First-principles data

Ba2SrCaS4 (space group Cmmm, #65) was studied in PET-OMat-S (machine-learned potential), where its E_form equals -2.04 eV per atom.

Al2CS (space group I-42d, #122) was studied in OFR2, where its E_form equals -0.67 eV per atom.

Within DFT-r2SCAN, AgScS2 (space group P-4m2, #115) is found to have an E_form of -1.31 eV per atom.

CuAu-type CGSe was studied in DFT-PBEsol, where its E_form equals -0.45 eV per atom. In the lab, CuGaSe2 (I-42d) shows a formation enthalpy of -316.6 kJ/mol.

YScLu4Ta2O14 (space group C2/m, #12) was studied in DFT-HSE06, where its E_form equals -3.48 eV per atom.

Sr2YScPt4Zn2 (space group C222, #21) was studied in AM05, where its E_form equals -0.79 eV per atom.

Within LAK, ScTiO (space group P4/nmm) is found to have an E_form of -2.08 eV per atom.

Within DFT-HSE06, BaHfAs2 (space group R-3m) (remark: doubtful: it includes the strain energy of another functional's geometry) is found to have an E_form of -1.24 eV per atom.

RbScC2O6 (space group R-3) was studied in DFT (LDA) (remark: doubtful: it includes the strain energy of another functional's geometry), where its E_form equals -2.41 eV per atom.

Within DFT-PBEsol, SrLiIn4Pd2 (space group Immm, #71) is found to have an E_form of -0.54 eV per atom.

Within DFT-HSE06, CaHg2 (space group Imma) (remark: doubtful) is found to have an E_form of -0.51 eV per atom. Experiment gives CaHg2 (phase not stated) a formation enthalpy of -169 kJ/mol, or -0.584 eV/atom (298 K, Knudsen effusion mass spectrometry).

Within DFT-PBEsol, BeZnSi2As4 (space group I-42m, #121) is found to have an E_form of -0.17 eV per atom.